We ran GGA-PBEsol on a Si dopant on an Al site (SiAl) (site 3 of 3) in Sc6InAl5 in C2/m (1 in every 10 substituted) and found that its substitution energy is -0.12 eV.
When Ag substituting for Tl in Hf2TlC in P63/mmc (1 in 8) is calculated with HSE, the substitution energy is 1.03 eV.
We ran SevenNet-l3i5 (machine-learned potential) on a Zn dopant on an In site (ZnIn) in KInO2 in R-3m (1 in every 7 substituted) and found that its substitution energy is 1.74 eV.
When a Ge dopant on a Si site (GeSi) (next to 5 Si, 4 Ta and 1 W) in TaWSi4 in C2/m (1 in every 24 substituted) is calculated with GGA-PBEsol, the substitution energy is 0.56 eV.
We ran r²SCAN on a Si dopant on a P site (SiP) in ZrP2O7 in Pnnm (1 in every 8 substituted) and found that its substitution energy is 1.01 eV.
We ran vdW-DF2 on Ga substituting for Sn in Pd2AuSn in P4/mmm (1 in 8) (remark: doubtful: it includes the strain energy of another functional's geometry) and found that its substitution energy is -0.37 eV.
We ran r2SCAN+D3(BJ) on a S dopant on an O site (SO) (site 1 of 6) in Y4Zr3O12 in P-1 (1 in every 24 substituted) (remark: doubtful: it includes the strain energy of another functional's geometry) and found that its substitution energy is 3.50 eV.
We ran r2SCAN+D3(BJ)-ATM on a Sb dopant on a Cd site (SbCd) in Mg2CdZnS4 in I-42m (1 in every 5 substituted) and found that its substitution energy is 3.26 eV.
We ran HSE on an Al dopant on a Si site (AlSi) (4-fold site) in a sheet of Si2Te3 (1 in every 16 substituted) (remark: doubtful: it includes the strain energy of another functional's geometry) and found that its substitution energy is -0.43 eV.
When Zr substituting for Hf in HfRu3C in Pm-3m (1 in 8) is calculated with PET-OMAD-S (machine-learned potential), the substitution energy is 0.14 eV.
When a Se dopant on a P site (SeP) (site 2 of 2) in Ga4NP3 in Pmm2 (1 in every 12 substituted) is calculated with SevenNet-0 (machine-learned potential), the substitution energy is -0.36 eV.
When Cd substituting for In in InAlSb2 in R3m (under -1% of biaxial strain in the (0001) plane ({111} on the underlying cubic axes), 1 in 7) is calculated with SevenNet-0 (machine-learned potential), the substitution energy is -0.10 eV.
When an Al dopant on a Sc site (AlSc) (site 1 of 2) in YSc2N3 in Pmmn (1 in every 8 substituted) is calculated with r2SCAN+rVV10, the substitution energy is 2.70 eV.
We ran HSE on a Na dopant on a Mg site (NaMg) in MgPd3O6 in Cmmm (1 in every 4 substituted) (remark: doubtful: it includes the strain energy of another functional's geometry) and found that its substitution energy is 3.92 eV.
When an Ag dopant on an Au site (AgAu) (14-fold site) in Au8Cu4Bi in C2/m (1 in every 16 substituted) is calculated with HSE, the substitution energy is -0.08 eV.
We ran r2SCAN+D3(BJ) on an As dopant on a Si site (AsSi) (next to 1 Ge, 4 Si and 5 W) in W3GeSi5 in Fmm2 (1 in every 15 substituted) (remark: doubtful: it includes the strain energy of another functional's geometry) and found that its substitution energy is 1.29 eV.